Within PBE, the (100) surface of Mg3Zn2O5 in C2/m (17.3 Å film) (remark: doubtful: it includes the strain energy of another functional's geometry) is found to have a surface formation energy of 2.6 J/m².

trigonal ordered Cd0.5Zn0.5Se0.5Te0.5 (11-20) in No. 156 (6.4 Å slab) was studied in MACE-MPA-0 (machine-learned potential), where its surface formation energy equals 0.2 J/m².

Within MACE-MPA-0 (machine-learned potential), C38-type manganese aluminum germanide (100) (3.8 Å slab) is found to have a surface formation energy of 1.3 J/m².

orthorhombic Ga2AlAs3 (100) in No. 44 (4.1 Å slab) was studied in rSCAN (remark: doubtful: it includes the strain energy of another functional's geometry), where its surface formation energy equals 0.6 J/m².

Within PET-OMAD-S (machine-learned potential), orthorhombic IrMoO5 (110) in No. 38 (4.1 Å slab) is found to have a surface formation energy of 0.8 J/m².

The (110) surface of rock-salt KCl in Fm-3m (6.8 Å film) was studied in PBE, where its surface formation energy equals 0.3 J/m². As measured, KCl (Fm-3m) has a mean surface energy of 0.11 J/m² (298 K).

Within rev-vdW-DF2, tetragonal Co2ZrSi2 (100) in No. 139 (5.6 Å slab) (remark: doubtful: it includes the strain energy of another functional's geometry) is found to have a surface formation energy of 2.8 J/m².

tetragonal Cu2CdTiS4 (100) in No. 121 (10.9 Å slab) was studied in PET-OMat-S (machine-learned potential), where its surface formation energy equals 0.7 J/m².

Within MACE-MPA-0 (machine-learned potential), rhombohedral CoCuSi4 (11-20) in No. 166 (3.9 Å slab) is found to have a surface formation energy of 1.1 J/m².

Within LDA, orthorhombic Na2Au3 (100) in No. 71 (9.5 Å slab) (remark: doubtful: it includes the strain energy of another functional's geometry) is found to have a surface formation energy of 0.8 J/m².

Within WC, hcp silver (0001) (7.3 Å slab) (remark: doubtful: it includes the strain energy of another functional's geometry) is found to have a surface formation energy of 1.0 J/m². Measurements on Ag (Fm-3m) find a mean surface energy of 1.14 J/m².

The (111) surface of fluorite-type LuH2 in Fm-3m (5.8 Å film) was studied in r2SCAN+D3(BJ) (remark: doubtful: it includes the strain energy of another functional's geometry), where its surface formation energy equals 1.2 J/m².

Within BLYP, the (11-20) surface of L11 NiCu in R-3m (6.2 Å film) (remark: doubtful: it includes the strain energy of another functional's geometry) is found to have a surface formation energy of 1.7 J/m².

Within PBE, the (010) surface of SnGeO4 in Cmmm (6.6 Å film) (remark: doubtful: it includes the strain energy of another functional's geometry) is found to have a surface formation energy of 0.8 J/m².

Within CHGNet 0.3.0 (machine-learned potential), monoclinic ordered Ga0.8Al0.2P0.2As0.8 (010) in No. 8 (7.9 Å slab) is found to have a surface formation energy of 0.3 J/m².

The (100) surface of Mn2AlSb in P21 (14.8 Å film) was studied in MACE-MPA-0 (machine-learned potential), where its surface formation energy equals 0.8 J/m².

Within PBEsol, the (11-20) surface of NbP in P-6m2 (11.6 Å film) (remark: doubtful: it includes the strain energy of another functional's geometry) is found to have a surface formation energy of 2.6 J/m².

orthorhombic In3AsSb2 (010) in No. 44 (6.8 Å slab) was studied in PBEsol, where its surface formation energy equals 0.5 J/m².

orthorhombic IrPtSi2 (010) in No. 26 (18.1 Å slab) was studied in rev-vdW-DF2 (remark: doubtful: it includes the strain energy of another functional's geometry), where its surface formation energy equals 2.4 J/m².

Within optB86b-vdW, rhombohedral TiTaCN (11-20) in No. 160 (9.2 Å slab) (remark: doubtful: it includes the strain energy of another functional's geometry) is found to have a surface formation energy of 3.3 J/m².

Within PBEsol, the (110) surface of tetrataenite (FeNi) (3.5 Å slab) is found to have a surface formation energy of 2.7 J/m².

Within PBEsol, trigonal Al3As2Sb (11-20) in No. 156 (10.3 Å slab) is found to have a surface formation energy of 0.7 J/m².

Within PET-MAD-S 1.6 (machine-learned potential), the (110) surface of LiRhAl2 in Fm-3m (10.6 Å film) is found to have a surface formation energy of 1.4 J/m².

Within PBE, the (001) surface of karrooite (magnesium dititanate) in No. 63 (4.9 Å slab) (remark: doubtful: it includes the strain energy of another functional's geometry) is found to have a surface formation energy of 1.1 J/m².

Within MACE-MPA-0 (machine-learned potential), the (10-10) surface of moncheite (platinum ditelluride) (7.0 Å slab) is found to have a surface formation energy of 0.4 J/m².

Within PBE, trigonal ordered Cd0.25Zn0.75O (11-20) in No. 156 (5.0 Å slab) is found to have a surface formation energy of 0.8 J/m².

Within PBEsol, rock salt titanium nitride (001) in No. 225 (18.9 Å slab) is found to have a surface formation energy of 1.5 J/m².

Within PBE, monoclinic AgPS3 (110) in No. 12 (11.3 Å slab) is found to have a surface formation energy of 0.0 J/m².

Within MS2, trigonal Al2GaNP2 (11-20) in No. 156 (3.6 Å slab) (remark: doubtful: it includes the strain energy of another functional's geometry) is found to have a surface formation energy of 0.5 J/m².

Within RPBE, rhombohedral ordered Mg0.2Zn0.8Te (11-20) in No. 160 (6.6 Å slab) (remark: doubtful: it includes the strain energy of another functional's geometry) is found to have a surface formation energy of 0.2 J/m².

The (001) surface of monoclinic scandium aluminate (ScAlO3) in No. 12 (19.2 Å slab) was studied in PBE, where its surface formation energy equals 0.9 J/m².

The (010) surface of orthorhombic titanium monosilicide (TiSi) in No. 65 (8.2 Å slab) was studied in PBEsol, where its surface formation energy equals 1.4 J/m².